First-principles data

| Crystal | Space group | System | Functional | Remark | Result |
|---|---|---|---|---|---|
| (100)-oriented orthorhombic Ga3PAs2 surface | Imm2 | t_film = 7.9 Å | r2SCAN | - | VBM depth below vacuum 5.34 eV |
| orthorhombic C | Fmmm | 2D form, thickness 1 layer | SevenNet-l3i5 (machine-learned potential) | doubtful: it includes the strain energy of another functional's geometry | energy of cleavage -0.06 J/m² |
| orthorhombic NiSi | Pmmn | - | PBE | - | D(E) averaged from about 0.4 eV below to about 0.4 eV above EF 0.270 states/eV per atom |
| GeSe | - | 2D form | PBEsol | - | EA 3.45 eV |
| Mg2CdZnO4 | Pm | - | SevenNet-l3i5 (machine-learned potential) | - | Hill shear modulus 36.37 GPa; Young's modulus (Voigt–Reuss–Hill average) 98.35 GPa; Voigt-Reuss-Hill Poisson ratio ν_VRH 0.352 |
| monoclinic PtSTe | Cm | - | PBE | - | D(E) averaged from about 0.4 eV below to about 0.4 eV above EF 0.283 states/eV per atom |
| (11-20)-oriented trigonal PbAs2O6 surface | P-31m | t_film = 7.5 Å | HSE06 | - | VBM depth below vacuum 8.34 eV |
| (11-20)-oriented rhombohedral CrAgSeTe surface | R3m | t_film = 6.5 Å | PBEsol | - | max. atomic spin moment ms 3.270 Bohr magnetons |